Simulation summary

* the reaction Ru(C2H5)Cp(CO)2* → Ru(cyclo[CCHCHCHCH])(C2H5)(CO)2* + H* on Ru(0001) precovered with 7.5 NH per nm², 1.59 nm² cell: harmonic transition-state theory on rev-vdW-DF2 (remark: this method missed its lab check on clean surfaces' barriers; the layer has a lower arrangement that the search missed; may be too fast, as any rise to the separated fragments isn't counted) decadic logarithm of the forward rate coefficient in s⁻¹ at 200 °C 8.2, decadic logarithm of the forward rate coefficient in s⁻¹ at 300 °C 8.9, decadic logarithm of the forward rate coefficient in s⁻¹ at 400 °C 9.4, log10 of the reactive uptake coefficient at 300 °C, excluding site blocking by the layer 0.0
* reaction Ni(CH2CHCH2)2* → Ni(CH2CHCH2)* + CH2CHCH2* on Ni-terminated δ-Ni2Si(100) (axes b < a < c) precovered with 22.9 Ni per nm², periodic surface cell of 1.05 square nanometres: harmonic transition-state theory on optB88-vdW//rev-vdW-DF2 (remark: the same calculation in rev-vdW-DF2 missed its lab check on clean surfaces' barriers; close to its periodic image, so may depend on the cell's size; an adsorbed state may be short-lived; no saddle, as the path falls straight to the products; may be too fast, as any rise to the separated fragments isn't counted) decadic logarithm of the forward rate coefficient in s⁻¹ at 200 °C 10.7, decadic logarithm of the forward rate coefficient in s⁻¹ at 300 °C 11.0, decadic logarithm of the forward rate coefficient in s⁻¹ at 400 °C 11.2
* the reaction Ti(CH3)Cp2* → Ti(CH3)(Cp)* + (Cp)* on Si-terminated C49-TiSi2(021) (axes a < c < b): harmonic transition-state theory on RPBE//rev-vdW-DF2 (remark: DFT didn't follow the whole path) decadic logarithm of the forward rate coefficient in s⁻¹ at 200 °C -3.9, decadic logarithm of the forward rate coefficient in s⁻¹ at 300 °C -1.1, decadic logarithm of the forward rate coefficient in s⁻¹ at 400 °C 0.9, log10 of the reverse rate coefficient in s⁻¹ per surface site at 300 °C, for unit coverages of the reacting species -1.1
* reaction RhCp(CO)2* → RhCp(CO)* + CO* on Rh(111) precovered with 7.6 CO per nm², periodic surface cell of 1.57 square nanometres: harmonic transition-state theory on optB88-vdW//rev-vdW-DF2 (remark: the same calculation in rev-vdW-DF2 missed its lab check on clean surfaces' barriers; may be too fast, as any rise to the separated fragments isn't counted) decadic logarithm of the forward rate coefficient in s⁻¹ at 200 °C 12.2, decadic logarithm of the forward rate coefficient in s⁻¹ at 300 °C 12.3, decadic logarithm of the forward rate coefficient in s⁻¹ at 400 °C 12.4, log10 of the reactive uptake coefficient at 300 °C, excluding site blocking by the layer 0.0
* reaction H2* → 2 H* on Co/Si-terminated CoSi(100) precovered with 13.7 Si per nm², periodic surface cell of 1.17 square nanometres: harmonic transition-state theory on rev-vdW-DF2 (remark: this method missed its lab check on clean surfaces' barriers) decadic logarithm of the forward rate coefficient in s⁻¹ at 200 °C 3.7, decadic logarithm of the forward rate coefficient in s⁻¹ at 300 °C 4.6, decadic logarithm of the forward rate coefficient in s⁻¹ at 400 °C 5.3, log10 of the reverse rate coefficient in s⁻¹ per surface site at 300 °C, for unit coverages of the reacting species 0.4, log10 of the reaction probability per gas-surface collision at 300 °C -6.6
* the reaction MoO2F2* → MoOF2* + O* on Mo(110) precovered with 10.7 NH per nm², 1.12 nm² cell: harmonic transition-state theory on optB88-vdW//rev-vdW-DF2 (remark: the same calculation in rev-vdW-DF2 missed its lab check on clean surfaces' barriers; the layer rearranges into a higher form than its reference, and a lower one may exist; the barrier may be too high, as the path starts above the reactants' lowest state; the saddle has no imaginary mode on a rigid slab; the saddle is mainly another motion than the bond's breaking; may be too fast, as any rise to the separated fragments isn't counted) decadic logarithm of the forward rate coefficient in s⁻¹ at 200 °C 4.5, decadic logarithm of the forward rate coefficient in s⁻¹ at 300 °C 5.9, decadic logarithm of the forward rate coefficient in s⁻¹ at 400 °C 6.9
* the reaction CHC(CF3)O* → CC(CF3)O* + H* on Ir(100): harmonic transition-state theory on RPBE//rev-vdW-DF2 decadic logarithm of the forward rate coefficient in s⁻¹ at 200 °C 5.3, decadic logarithm of the forward rate coefficient in s⁻¹ at 300 °C 6.7, decadic logarithm of the forward rate coefficient in s⁻¹ at 400 °C 7.7, log10 of the reverse rate coefficient in s⁻¹ per surface site at 300 °C, for unit coverages of the reacting species 6.6
* the reaction CH2CHCCH* → CHCHCCH* + H* on Al-terminated NiAl(100): harmonic transition-state theory on optB88-vdW//rev-vdW-DF2 (remark: the same calculation in rev-vdW-DF2 missed its lab check on barriers) decadic logarithm of the forward rate coefficient in s⁻¹ at 200 °C 2.8, decadic logarithm of the forward rate coefficient in s⁻¹ at 300 °C 4.7, decadic logarithm of the forward rate coefficient in s⁻¹ at 400 °C 6.0, log10 of the reverse rate coefficient in s⁻¹ per surface site at 300 °C, for unit coverages of the reacting species 3.2, log10 of the reaction probability per gas-surface collision at 300 °C 0.0